Computed values

LDA on r²SCAN+rVV10 geometries gives the 12-cation-layer unsupported (110) slab of anatase TiO2 (space group I41/amd) (each surface carrying 1 added HF per 25 Å²) (remark: not checked against measurements; these methods wrongly put other TiO2 phases below rutile) a relative energy (bulk P42/mnm rutile plus free HF at 0 K taken as zero) of -33.1 meV per cation and an energy of the parent bulk crystal relative to bulk rutile (P42/mnm) of -35.8 meV per cation.